According to r2SCAN molecular dynamics, the recoil ejection of Hf from the surface of initially bare monoclinic HfO2(-111), then modified (O replaced by 2 Cl: 0.8 per nm²) (kick along the outward normal to the Hf atom, which has 5 Hf-O and 2 Hf-Cl bonds to the surface and lies 1.77 Å below the highest atom, 1.31 nm² cell at 0 K, one trajectory after a recoil of 25.53 eV) has a ΔE_pot(t = 9.94 fs) of 1.75 eV, a ΔE_pot(t = 21 fs) of 4.99 eV, a ΔE_pot(t = 33.33 fs) of 7.36 eV, a ΔE_pot(t = 44.9 fs) of 9.55 eV, a ΔE_pot(t = 61.12 fs) of 13.20 eV and a ΔE_pot(t = 80.46 fs) of 14.67 eV.

At the r2SCAN molecular dynamics level, one impact of a neutral 25 eV Ar atom on initially bare Si(100), with buckled dimers (p(2×2)), after adding 8.5 F per nm² (incident along the normal, aimed at a point 0.1 Å from the highest Si atom, on a line that passes 0.78 Å from F 1.4 Å above the top and 0.10 Å from Si at the top, slab at 0 K, depths below the host's highest atom, negative above it) (remark: one trajectory, not a mean) shows a ΔE_pot(t = 93.5 fs) of 11.94 eV, a ΔE_pot(t = 178.2 fs) of 18.74 eV, a ΔE_pot(t = 262.2 fs) of 14.72 eV, a ΔE_pot(t = 387.8 fs) of 11.84 eV, a ΔE_pot(t = 471.2 fs) of 10.68 eV and a ΔE_pot(t = 512.7 fs) of 10.79 eV.

At the r2SCAN molecular dynamics level, one impact of a neutral 50 eV Ar atom on clean MgO(100) (along the surface normal, aimed 0.1 Å off the outermost atom (O), line of flight 0.09 Å from O at the top and 0.10 Å from Mg 2.1 Å down from the top, substrate at 0 K, depths positive below the host's highest atom, negative above) (remark: one trajectory, not a mean) shows a ΔE_pot(t = 362.2 fs) of 12.42 eV.

At the r2SCAN molecular dynamics level, one impact of a neutral 25 eV F atom on reconstructed F-terminated a-SiO2 surface (incidence along the surface normal, impact parameter 0.56 Å with respect to F at 1.4 Å depth and 0.92 Å with respect to Si at 2.3 Å depth, surface temperature 0 K, depth counted downward from the top host atom) (remark: one trajectory, not a mean; a learned potential made the glass) shows a ΔE_pot(t = 0.6 fs) of -0.03 eV, a ΔE_pot(t = 4.5 fs) of -0.06 eV, a ΔE_pot(t = 8.5 fs) of 1.00 eV, a ΔE_pot(t = 13.8 fs) of 10.36 eV, a ΔE_pot(t = 21.3 fs) of 1.48 eV and a ΔE_pot(t = 29.9 fs) of 6.38 eV.

At the r2SCAN molecular dynamics level, the recoil ejection of In from the surface of clean InP(110) (PKA: In with 3 In–P bonds to the surface, depth from topmost atom: 0.64 Å, E_PKA = 6.812 eV, direction: outward normal, cell: 1.47 nm², temperature: 0 K, one trajectory) shows a ΔE_pot(t = 16.02 fs) of 0.56 eV, a ΔE_pot(t = 33.39 fs) of 1.51 eV, a ΔE_pot(t = 49.52 fs) of 2.41 eV, a ΔE_pot(t = 71 fs) of 3.01 eV, a ΔE_pot(t = 93.94 fs) of 3.35 eV and a ΔE_pot(t = 114.25 fs) of 3.64 eV.

At the r2SCAN molecular dynamics level, the recoil ejection of ZnCl2 from the surface of rearranged form of amorphous InGaZnO4 with OH, then modified (added HCl: 6.9 per nm²) (kick along the outward normal to the group ZnCl2 as a whole, which has 2 Zn-Cl bonds to the surface and whose Zn lies 2.13 Å below the highest atom, 1.16 nm² cell at 0 K, one trajectory after a recoil of 2.843 eV) (remark: may be off, as the trajectory didn't conserve energy well; a learned potential made the glass) shows a ΔE_pot(t = 343.3 fs) of 1.78 eV.

At the r2SCAN molecular dynamics level, the recoil ejection of AlF2 from the surface of F-covered AlN(0001), θ = 0.75 per top Al atom (single trajectory, E_recoil = 18.94 eV, AlF2 with its bridging ligands kicked collectively along the outward normal, 3 Al–N + 2 F–Al bonds to the surface, Al depth 1.69 Å below the top atom, cell area 1.00 nm², 0 K) shows a ΔE_pot(t = 78.32 fs) of 11.89 eV and a ΔE_pot(t = 100.63 fs) of 13.74 eV.

At the r2SCAN molecular dynamics level, the recoil ejection of O from the surface of clean IrO2(110) (1.20 nm² slab at 0 K, outermost O with 2 bonds to substrate Ir, launched at 5.914 eV along the outward normal, single run) shows a ΔE_pot(t = 6.71 fs) of 1.69 eV, a ΔE_pot(t = 15.31 fs) of 3.58 eV, a ΔE_pot(t = 27.45 fs) of 4.79 eV, a ΔE_pot(t = 41.66 fs) of 5.22 eV and a ΔE_pot(t = 65.66 fs) of 5.52 eV.

According to r2SCAN molecular dynamics, one impact of a neutral 50 eV Ar atom on Mo(110)(2×1)-O at half-monolayer coverage, threefold-hollow sites (at 75° polar incidence onto a 0 K slab, trajectory passing 1.77 Å from O 1.1 Å over the top and 0.94 Å from O 1.1 Å over the top, depths measured from the host's highest atom, positive downward, negative above) (remark: one trajectory, not a mean) has a ΔE_pot(t = 0.8 fs) of -0.02 eV, a ΔE_pot(t = 5 fs) of -0.01 eV, a ΔE_pot(t = 9.2 fs) of -0.01 eV, a ΔE_pot(t = 13.4 fs) of -0.02 eV, a ΔE_pot(t = 17.6 fs) of -0.04 eV and a ΔE_pot(t = 21.7 fs) of -0.04 eV.

At the r2SCAN molecular dynamics level, one impact of a neutral 50 eV Ar atom on hydroxylated α-Al2O3(0001), with 15.3 bridging OH per nm² (incident along the normal, on a line that passes 1.44 Å from H 0.8 Å above the top and 0.95 Å from O at the top, slab at 0 K, depths below the host's highest atom, negative above it) (remark: the total energy wasn't well conserved; one trajectory, not a mean) shows a ΔE_pot(t = 0.8 fs) of -0.03 eV, a ΔE_pot(t = 5 fs) of 0.03 eV, a ΔE_pot(t = 9.2 fs) of 0.88 eV, a ΔE_pot(t = 13.4 fs) of 5.21 eV, a ΔE_pot(t = 17.8 fs) of 12.49 eV and a ΔE_pot(t = 18.7 fs) of 13.19 eV.

At the r2SCAN molecular dynamics level, one impact of a neutral 25 eV F atom on isolated graphene monolayer (normal incidence, impact parameters 1.10 and 1.11 Å to two top-layer C atoms, slab at 0 K, depth measured from the topmost host atom, positive inward) (remark: one trajectory, not a mean) shows a ΔE_pot(t = 0.6 fs) of -1.36 eV, a ΔE_pot(t = 4.4 fs) of -1.46 eV, a ΔE_pot(t = 8.2 fs) of 0.16 eV, a ΔE_pot(t = 12.9 fs) of 8.82 eV, a ΔE_pot(t = 14.8 fs) of 12.71 eV and a ΔE_pot(t = 21.4 fs) of 13.15 eV.